Computed values

Q: What does r2SCAN+rVV10 give for the (111) surface of La3HfO (Pm-3m)?
A: The surface energy is 1.27 J/m2.

Q: What does r²SCAN give for the (001) La₅Au₂ surface (No. 15)?
A: The surface energy is 0.84 J/m2.

Q: What does r2SCAN+rVV10 give for the (111) surface of PbTe2 (I4/mcm)?
A: The surface energy is 0.38 J/m2.

Q: What does r²SCAN give for the (130) YGe₃ surface (No. 63)?
A: The surface energy is 0.93 J/m2.

Task: estimate the r²SCAN result for the (081) Ta₅B₆ surface (No. 65).
Answer: surface energy 3.20 J/m2

Q: What does r²SCAN give for the (011) CrMnAs₂ surface (No. 31)?
A: The surface energy is 0.92 J/m2.

Q: What does r²SCAN give for the (-111) surface of BiMoO4 (P-1)?
A: The surface energy is 0.33 J/m2.

Q: What does r²SCAN give for the (100) NbMn surface (No. 221) (no spin)?
A: The surface energy is 3.54 J/m2.